r²SCAN+D3(BJ) run on As4Se3 in #166, at 4.5 GPa finished: lowest q = 0 optical phonon frequency ν_opt (minus sign if imaginary) = 43.03 cm⁻¹
MS0 run on CdSiN2 in I-42d finished: volume = 12 Å^3/atom
r²SCAN+rVV10 run on IrRu3 in P63/mmc finished: volume = 14 Å^3/atom
r²SCAN+rVV10 run on Co4AlSi3 in #229 finished: volume = 11 Å^3/atom
r2SCAN run on Co2RuSn in Fm-3m finished: formation energy from the elements = 0.1 eV/atom
r2SCAN run on PdNi2AgSn2 in #65 finished: a-axis lattice constant = 5.480 angstrom, b = 9.291 angstrom, cell length c = 4.202 angstrom, density ρ = 8.835 g/cm3, average distance from each atom to its closest neighbor = 2.624 angstrom, minimum first-shell distance around Pd = 2.686 angstrom
PET-MAD-S 1.6 (machine-learned potential) run on HgAl2Te4 in #111 finished: volume = 33 Å^3/atom
MACE-MPA-0 (machine-learned potential) run on PdNiO2 in #166, (0001)-plane biaxial strain: +1%, cell clamped out of plane (remark: without LO-TO splitting) finished: ω_max(Γ) = 521 cm⁻¹
r²SCAN+D3(BJ) run on HfPt2S2Se4 in #8 finished: lowest q = 0 optical phonon frequency ν_opt (minus sign if imaginary) = 28.99 cm⁻¹
r²SCAN+SOC run on InHgBi2Sb2 in #6 finished: N(E) within ~0.2 eV of E_F = 0.515 states/eV per atom
PBEsol run on Mg2HgZnSe4 in #156 (remark: doubtful: two programs disagree under PBEsol) finished: ⟨ε_∞⟩ = 7.129, polarization-averaged long-wavelength refractive index = 2.670
LDA run on Cu2ZnI3Cl in #8 finished: v_L (polycrystal) = 3.053 km s⁻¹, isotropic aggregate V_S = 1.587 km s⁻¹, Debye temperature derived from elastic moduli = 175.8 K
HSE06 run on GaAlAs2 in #10, at the lattice parameters of GaAlP2 finished: calculated E_g^dir = 0.628 eV
r2SCAN run on In4Al4PAs7 in #160 finished: calculated bandgap = 1.0 eV
r2SCAN run on Al7InO12 in #6 finished: effective mass of electrons = 0.43 m₀
BLYP run on LuAgSn in #186 (remark: doubtful: it includes the strain energy of another functional's geometry) finished: formation energy from the elements = -0.4 eV/atom